DFT results

According to HSE06 hybrid DFT, In2GaN3 [No. 164] (under an applied pressure of 20 GPa) has a calculated E_g^dir of 2.497 eV.
According to r2SCAN meta-GGA, MgHfO3 [No. 148] (lattice parameters set to CdHfO3 values) has a calculated E_g^dir of 5.211 eV.
According to DD-RSH-CAM, RbIF6 [No. 148] has a calculated E_g^dir of 7.813 eV.
At the DFT (PBEsol) level, KTlO2 [No. 164] shows a calculated E_g^dir of 1.058 eV.
At the HSE06 hybrid DFT level, Cs2SrCd2S4 [C2/m] shows a calculated E_g^dir of 2.934 eV.
At the HSE06 hybrid DFT level, Mg2Ta2O7 [Fd-3m] shows a calculated E_g^dir of 4.476 eV.
At the HSE06 hybrid DFT level, CoBr3 [No. 12] (lattice parameters set to IrBr3 values) shows a calculated E_g^dir of 2.635 eV.
At the vdW-DF3-opt1 level, BaBiO3 [No. 146] shows a calculated E_g^dir of 1.502 eV.
According to WC, CaMg5Sb4 [P-3m1] (on the lattice of CaMg5As4) has a calculated E_g^dir of 1.544 eV.
At the PBEsol+U level, La2PdZnO6 [No. 148] shows a calculated E_g^dir of 1.494 eV.
At the DFT (PBEsol) level, Mg2AgInSe4 [No. 121] (under biaxial strain of -0.75% in the (100) plane) shows a calculated E_g^dir of 1.075 eV.
At the HSE06 hybrid DFT level, Al2Si2S3O3 [P1] shows a calculated E_g^dir of 3.970 eV.